{"compound": "uncovered Ru(0001) vs. NH2/NH-terminated amorphous Si3N4 (4.3 and 4.3 per nm² respectively)", "system": "initial uptake of bis(2,4-dimethylpentadienyl)ruthenium after the inhibitor acetic acid (100 Pa; a full layer wherever it stays), precursor supplied at 10 Pa", "method": "transition-state theory on optB88-vdW//r²SCAN+rVV10 (no better than guessing on published processes)", "remark": "r2SCAN+rVV10 missed its lab check on sticking probabilities; first steps on ideal surfaces, not a film's selectivity; one patch of a glass that a learned potential made; the slab has a lower form; this approach missed its lab check on selectivity; uptake on Ru(0001) is rough; uptake on Si3N4 is rough", "log10 of the uptake rate ratio of Ru(0001) to Si3N4 at 150 °C": -16.8, "log10 of the uptake rate ratio of Ru(0001) to Si3N4 at 250 °C": -13.7, "log10 of the uptake rate ratio of Ru(0001) to Si3N4 at 350 °C": -11.6}